Calculated properties

Compound, Case, Method, Remark, Shortest non-bonded adsorbate P to surface Ti distance [Å], Largest change in P–H bond distance upon adsorption [Å]
"PH3 adsorbed on TiN(111), with a full layer of O in the places of the next N", "coverage 1.08 per nm², intact", r2SCAN+rVV10, an idealized termination, 3.99, 0.001